{"formula": "3R-silver indium oxide", "case": "O_i center", "xc": "r2SCAN with HSE06 band edges", "remark": "further charges may be stable", "FWHM at 300 K of the luminescence from hole capture by a centre of charge 0 [eV]": 0.30}
{"formula": "C", "sg": "Fd-3m", "case": "interstitial Mg", "xc": "DD-RSH-CAM", "remark": "further charges may be stable", "emission bandwidth at 300 K for electron capture by a center of charge +2 [eV]": 0.70}
{"formula": "monoclinic aluminum niobate", "case": "V_Al center", "xc": "r2SCAN with HSE06 band edges", "remark": "further charges may be stable", "emission bandwidth at 300 K for electron capture by a center of charge -2 [eV]": 0.69}
{"formula": "molybdenum ditelluride (MoTe2)", "sg": "P-6m2", "case": "V_Te center, on the 2g position, fractional coordinates 0, 0, 0.4", "xc": "r2SCAN+rVV10 with HSE06 band edges", "FWHM at 300 K of the luminescence from hole capture by a centre of charge -1 [eV]": 0.17}